Simulation summary

C_O near the a-HfO2/a-InGa3Zn2O8 interface, d_int = 6.8 Å (in a-InGa3Zn2O8, from interface #2) | TASK (remark: one site in one model; a metastable level in HSE06; the glass itself may hold the carrier; the same calculation in HSE06 missed its lab check) | thermodynamic charge-state transition energy (0/-1) measured from the valence band top of amorphous InGa3Zn2O8 2.21 eV